Simulation summary

[LAK] InSbGeTe4 (R3m, No. 160) (remark: doubtful: it includes the strain energy of another functional's geometry): E_form = -0.08 eV/atom